First-principles data

Formula; System; Method; Remark; Intensity-weighted mean harmonic frequency [cm^-1]; ω_harm (D in place of H) [cm^-1]
α-cristobalite SiO2(101) with 4.9 single silanols per nm²; "band of the Hf-O stretch of OH bonded to Hf (mixed with the bend of OH bonded to Hf; the 3rd highest in wavenumber of 3 such; 2 modes per cell) at the reacting site before the step Hf-O-H* + InMe3 → Hf-O-InMe2* + CH4 (earlier: HfCl4 binds at O-H and loses Cl as HCl, then H2O replaces the grafted group's Cl with OH, releasing HCl (three times)), 1.6 nm² cell"; r2SCAN+rVV10; such values missed their lab check in r2SCAN+rVV10; 546; 496